Simulation summary

When La6Ni4RuAl3Sn (#187) is calculated with DFT (r2SCAN), the orbital-resolved DOS at EF for La 5d (eV⁻¹ per La atom) is 0.90, the orbital-resolved DOS at EF for La 4f (eV⁻¹ per La atom) is 0.091, the orbital-resolved DOS at EF for Ni 3d (eV⁻¹ per Ni atom) is 0.63, the orbital-resolved DOS at EF for Ru 4d (eV⁻¹ per Ru atom) is 0.65, the orbital-resolved DOS at EF for Al 3p (eV⁻¹ per Al atom) is 0.61 and the orbital-resolved DOS at EF for Sn 5s (eV⁻¹ per Sn atom) is 0.008. We ran r2SCAN+U on SnVO2 (#12) and found that its orbital-resolved DOS at EF for Sn 5s (eV⁻¹ per Sn atom) is 0.12, its orbital-resolved DOS at EF for Sn 5p (eV⁻¹ per Sn atom) is 0.20, its orbital-resolved DOS at EF for V 3d (eV⁻¹ per V atom) is 0.079 and its orbital-resolved DOS at EF for O 2p (eV⁻¹ per O atom) is 0.031. We ran r2SCAN+rVV10 on La4PSe3 (#139) and found that its orbital-resolved DOS at EF for La 5d (eV⁻¹ per La atom) is 0.69, its orbital-resolved DOS at EF for La 4f (eV⁻¹ per La atom) is 0.15, its orbital-resolved DOS at EF for P 3p (eV⁻¹ per P atom) is 0.087 and its orbital-resolved DOS at EF for Se 4p (eV⁻¹ per Se atom) is 0.055. When KLi6RhO6 (#166) is calculated with DFT (r2SCAN), the orbital-resolved DOS at EF for Rh 4d (eV⁻¹ per Rh atom) is 1.39 and the orbital-resolved DOS at EF for O 2p (eV⁻¹ per O atom) is 0.20. When Pd5AgS (#123) is calculated with DFT (r2SCAN), the orbital-resolved DOS at EF for Pd 4d (eV⁻¹ per Pd atom) is 0.34, the orbital-resolved DOS at EF for Ag 4d (eV⁻¹ per Ag atom) is 0.14 and the orbital-resolved DOS at EF for S 3p (eV⁻¹ per S atom) is 0.48. When Sr2SbO2Se2 (C2/m) is calculated with DFT (r2SCAN), the orbital-resolved DOS at EF for Sr 4d (eV⁻¹ per Sr atom) is 0.10, the orbital-resolved DOS at EF for Sb 5s (eV⁻¹ per Sb atom) is 0.53, the orbital-resolved DOS at EF for Sb 5p (eV⁻¹ per Sb atom) is 0.029, the orbital-resolved DOS at EF for O 2p (eV⁻¹ per O atom) is 0.24 and the orbital-resolved DOS at EF for Se 4p (eV⁻¹ per Se atom) is 0.31. When Fe2Ge (#189) is calculated with DFT (r2SCAN), the orbital-resolved DOS at EF for Fe 3d (eV⁻¹ per Fe atom) is 0.50, the orbital-resolved DOS at EF for Ge 4s (eV⁻¹ per Ge atom) is 0.021 and the orbital-resolved DOS at EF for Ge 4p (eV⁻¹ per Ge atom) is 0.12. When Sc4PdAg2Al (#166) is calculated with DFT (r2SCAN), the orbital-resolved DOS at EF for Sc 3d (eV⁻¹ per Sc atom) is 0.97, the orbital-resolved DOS at EF for Pd 4d (eV⁻¹ per Pd atom) is 0.13, the orbital-resolved DOS at EF for Ag 4d (eV⁻¹ per Ag atom) is 0.083 and the orbital-resolved DOS at EF for Al 3p (eV⁻¹ per Al atom) is 0.35. When Mo15N16 (#8) is calculated with DFT (r2SCAN), the orbital-resolved DOS at EF for Mo 4d (eV⁻¹ per Mo atom) is 0.49 and the orbital-resolved DOS at EF for N 2p (eV⁻¹ per N atom) is 0.11. We ran r2SCAN+rVV10 on LaSbTe (#139) and found that its orbital-resolved DOS at EF for La 5d (eV⁻¹ per La atom) is 0.029, its orbital-resolved DOS at EF for La 4f (eV⁻¹ per La atom) is 0.034, its orbital-resolved DOS at EF for Sb 5s (eV⁻¹ per Sb atom) is 0.028, its orbital-resolved DOS at EF for Sb 5p (eV⁻¹ per Sb atom) is 0.23, its orbital-resolved DOS at EF for Te 5s (eV⁻¹ per Te atom) is 0.004 and its orbital-resolved DOS at EF for Te 5p (eV⁻¹ per Te atom) is 0.25. When YTiAl4 (#216) is calculated with DFT (r2SCAN), the orbital-resolved DOS at EF for Y 4d (eV⁻¹ per Y atom) is 0.52, the orbital-resolved DOS at EF for Ti 3d (eV⁻¹ per Ti atom) is 0.66 and the orbital-resolved DOS at EF for Al 3p (eV⁻¹ per Al atom) is 0.16. We ran DFT (r2SCAN) on SrBiRhO6 (#163) and found that its orbital-resolved DOS at EF for Sr 4d (eV⁻¹ per Sr atom) is 0.040, its orbital-resolved DOS at EF for Bi 6s (eV⁻¹ per Bi atom) is 0.030, its orbital-resolved DOS at EF for Bi 6p (eV⁻¹ per Bi atom) is 0.035, its orbital-resolved DOS at EF for Rh 4d (eV⁻¹ per Rh atom) is 1.12 and its orbital-resolved DOS at EF for O 2p (eV⁻¹ per O atom) is 0.20. We ran DFT (r2SCAN) on Ti3Cu2Zn3 (#71) and found that its orbital-resolved DOS at EF for Ti 3d (eV⁻¹ per Ti atom) is 1.04, its orbital-resolved DOS at EF for Cu 3d (eV⁻¹ per Cu atom) is 0.14 and its orbital-resolved DOS at EF for Zn 3d (eV⁻¹ per Zn atom) is 0.012. We ran DFT (r2SCAN) on Y2Cu3AuAl4 (#115) and found that its orbital-resolved DOS at EF for Y 4d (eV⁻¹ per Y atom) is 0.87, its orbital-resolved DOS at EF for Cu 3d (eV⁻¹ per Cu atom) is 0.098, its orbital-resolved DOS at EF for Au 5d (eV⁻¹ per Au atom) is 0.11 and its orbital-resolved DOS at EF for Al 3p (eV⁻¹ per Al atom) is 0.39. We ran r2SCAN+rVV10 on 3R-Ta2CS2 (#166) and found that its orbital-resolved DOS at EF for Ta 5d (eV⁻¹ per Ta atom) is 0.38, its orbital-resolved DOS at EF for C 2p (eV⁻¹ per C atom) is 0.12 and its orbital-resolved DOS at EF for S 3p (eV⁻¹ per S atom) is 0.23. When LiScPd2 (#123) is calculated with DFT (r2SCAN), the orbital-resolved DOS at EF for Sc 3d (eV⁻¹ per Sc atom) is 0.50 and the orbital-resolved DOS at EF for Pd 4d (eV⁻¹ per Pd atom) is 0.11. We ran DFT (r2SCAN) on YIr2Ga3 (Cmcm) and found that its orbital-resolved DOS at EF for Y 4d (eV⁻¹ per Y atom) is 0.40, its orbital-resolved DOS at EF for Ir 5d (eV⁻¹ per Ir atom) is 0.38, its orbital-resolved DOS at EF for Ga 4s (eV⁻¹ per Ga atom) is 0.032 and its orbital-resolved DOS at EF for Ga 4p (eV⁻¹ per Ga atom) is 0.20. We ran DFT (r2SCAN) on NiSiAsP2 (#8) and found that its orbital-resolved DOS at EF for Ni 3d (eV⁻¹ per Ni atom) is 0.50, its orbital-resolved DOS at EF for Si 3p (eV⁻¹ per Si atom) is 0.086, its orbital-resolved DOS at EF for As 4s (eV⁻¹ per As atom) is 0.091, its orbital-resolved DOS at EF for As 4p (eV⁻¹ per As atom) is 0.17 and its orbital-resolved DOS at EF for P 3p (eV⁻¹ per P atom) is 0.18. When PuGa6 (#125) is calculated with DFT (r2SCAN), the orbital-resolved DOS at EF for Pu 6d (eV⁻¹ per Pu atom) is 0.40, the orbital-resolved DOS at EF for Pu 5f (eV⁻¹ per Pu atom) is 1.65, the orbital-resolved DOS at EF for Ga 4s (eV⁻¹ per Ga atom) is 0.025 and the orbital-resolved DOS at EF for Ga 4p (eV⁻¹ per Ga atom) is 0.13. We ran DFT (r2SCAN) on Mg3FePd12 (#123) and found that its orbital-resolved DOS at EF for Fe 3d (eV⁻¹ per Fe atom) is 0.86 and its orbital-resolved DOS at EF for Pd 4d (eV⁻¹ per Pd atom) is 0.93. We ran DFT (r2SCAN) on Ti2NbN3 (#71) and found that its orbital-resolved DOS at EF for Ti 3d (eV⁻¹ per Ti atom) is 0.73, its orbital-resolved DOS at EF for Nb 4d (eV⁻¹ per Nb atom) is 0.62 and its orbital-resolved DOS at EF for N 2p (eV⁻¹ per N atom) is 0.12. When Tl2FeF6 (#2) is calculated with r2SCAN+U, the orbital-resolved DOS at EF for Tl 6s (eV⁻¹ per Tl atom) is 0.46, the orbital-resolved DOS at EF for Tl 6p (eV⁻¹ per Tl atom) is 0.026, the orbital-resolved DOS at EF for Fe 3d (eV⁻¹ per Fe atom) is 0.029 and the orbital-resolved DOS at EF for F 2p (eV⁻¹ per F atom) is 0.072. We ran DFT (r2SCAN) on La4ZnAl (#12) and found that its orbital-resolved DOS at EF for La 5d (eV⁻¹ per La atom) is 0.71, its orbital-resolved DOS at EF for La 4f (eV⁻¹ per La atom) is 0.11, its orbital-resolved DOS at EF for Zn 3d (eV⁻¹ per Zn atom) is 0.011 and its orbital-resolved DOS at EF for Al 3p (eV⁻¹ per Al atom) is 0.48. When Ba3Ir4In4 (#217) is calculated with DFT (r2SCAN), the orbital-resolved DOS at EF for Ba 5d (eV⁻¹ per Ba atom) is 0.57, the orbital-resolved DOS at EF for Ir 5d (eV⁻¹ per Ir atom) is 1.08, the orbital-resolved DOS at EF for In 5s (eV⁻¹ per In atom) is 0.12 and the orbital-resolved DOS at EF for In 5p (eV⁻¹ per In atom) is 0.63.